Compound  Space group  Method  Remark  C$_{44}$ [GPa]  Poisson's ratio ν$_H$ in the Hill approximation  v$_L$ (polycrystal) [km/s]  Polycrystalline shear wave velocity [km/s]  Debye temperature from elastic constants [K]
YHfGa6  P4/mmm  DFT (PBEsol)  -  41.36  0.301  4.224  2.253  288.6
Ti4MoPd  P4/mmm  MACE-MPA-0 (machine-learned potential)  doubtful: the cell is unstable against strain in DFT  24.46  0.400  5.227  2.130  284.1